Task: estimate the rev-vdW-DF2 result for a sheet of molybdenum ditelluride (bilayer, one layer rotated by 180°, Te at the hollow site).
Answer: valence band maximum below the vacuum level 5.11 eV

Q: What does LAK give for a sheet of gallium selenide (bilayer, parallel stacking, Se over Se)?
A: The valence band maximum below the vacuum level is 5.89 eV.

Q: What does PBE+D3(BJ) give for a sheet of indium monotelluride (bilayer, 0° twist, Te atop In)?
A: The valence band maximum below the vacuum level is 5.04 eV.

Q: What does LDA give for a sheet of WSSe (bilayer, 0° twist, Se atop S) (remark: doubtful)?
A: The valence band maximum below the vacuum level is 5.87 eV.